Calculated properties

Ga2GeSe in I-42d, Mg atom occupying a Ga lattice site, in the growth that favours it most | r2SCAN with HSE06 band edges | energy of defect formation with the Fermi level at the gap centre: 1.58 eV
MgSr2As2 in Cmc21, Al atom occupying a Mg lattice site, in the growth that favours it most | r2SCAN+rVV10 with HSE06 band edges | energy of defect formation with the Fermi level at the gap centre: 0.20 eV
kesterite AZTS, Li atom occupying a Zn lattice site, in the growth that favours it most | r2SCAN with HSE06 band edges | energy of defect formation with the Fermi level at the gap centre: 0.16 eV
rutile GeO2 in P42/mnm, S on O's site, in the growth that favours it most | r2SCAN with HSE06 band edges | energy of defect formation with the Fermi level at the gap centre: 3.87 eV
high-temperature clinoenstatite (MgSiO3) in C2/c, Mg vacancy, site 4e at 0 0.74 0.25, in the growth that favours it most | r2SCAN with HSE06 band edges | energy of defect formation with the Fermi level at the gap centre: 1.20 eV
MoNdO4Br in P-1, antisite Nd on the Mo sublattice, site 2i at 0.27 0.59 0.63, in the growth that favours it most | r2SCAN with HSE06 band edges (remark: further charges may be stable) | energy of defect formation with the Fermi level at the gap centre: 6.37 eV
Bi4Au3Sm3 in I-43d, O atom occupying a Bi lattice site, in the growth that favours it most | r2SCAN+rVV10 with HSE06 band edges (remark: further charges may be stable) | energy of defect formation with the Fermi level at the gap centre: 3.84 eV
GaCd2AgSe4 in I-42m, Si atom occupying a Ga lattice site, in the growth that favours it most | r2SCAN+rVV10 with HSE06 band edges | energy of defect formation with the Fermi level at the gap centre: 0.31 eV
Zn2TeS in Cm, Te on S's site, site 2a at 0.92 0 0.28, in the growth that favours it most | r2SCAN with HSE06 band edges | energy of defect formation with the Fermi level at the gap centre: -0.07 eV
Nb2Ba2O7 in Cmc21, H interstitial, in the growth that favours it most | r2SCAN with HSE06 band edges | energy of defect formation with the Fermi level at the gap centre: -0.14 eV
Zn4P6N12S in I-43m, antisite N on the S sublattice, in equilibrium with the phases into which the crystal would decompose | r2SCAN with HSE06 band edges | energy of defect formation with the Fermi level at the gap centre: 2.04 eV
CdGa4As4S in R3m, As vacancy, site 3a at 0 0 0.05, in the growth that favours it most | r2SCAN with HSE06 band edges (remark: further charges may be stable) | energy of defect formation with the Fermi level at the gap centre: 2.20 eV